Simulation summary

1. C15 ZrZn2 [Fd-3m], -3% uniaxial strain along [001]: GGA-PBEsol D(E) averaged from about 0.2 eV below to about 0.2 eV above EF 1.199 states/eV per atom, E_strain 8.078 meV atom⁻¹
2. rock-salt BaSe [Fm-3m], under biaxial strain of +2.4% in the (001) plane: GGA-PBE E_strain 10.10 meV atom⁻¹, mean in-plane stress (negative in compression) 1.829 GPa
3. La2ScAlO6 [P4/mmm], lattice parameters set to Y2ScAlO6 values: GGA-PBE computed minimum direct band gap 2.935 eV
4. GeSi3 [Pmn2_1], under biaxial strain of +0.75% in the (001) plane: MACE-MPA-0 (machine-learned potential) E_strain 0.901 meV atom⁻¹, mean in-plane stress (negative in compression) 0.910 GPa